First-principles data

crystal & case & functional & remark & isotropic ²⁹Si hyperfine coupling a [MHz] & axial ²⁹Si hyperfine coupling b (A∥ = a + 2b) [MHz] \\
\hline
diamond cubic Si & B–Fe defect pair (B$_{\mathrm{Si}}$–Fe$_{\mathrm{i}}$), charge 0, spin 3/2, about C3v symmetry, nucleus: Si with 1 B at 2.13 Å, 3 Si at 2.37 to 2.47 Å and 1 Fe at 2.56 Å, 2.56 Å from the atom with the most spin, mean of 3 alike & r²SCAN on HSE06 geometries & the isotropic part lacks core polarization & -3.26 & -1.38 \\